Within HSE06, MgZnSe2 (Pna21) is found to have a calculated least direct gap of 3.03 eV, a density of 4.15 g/cm³ and an energy above competing phases of 10 meV/atom. Zn2IrSb (R-3m, no. 166) was studied in r2SCAN+rVV10, where its magnetic moment equals 0.00 μB/atom.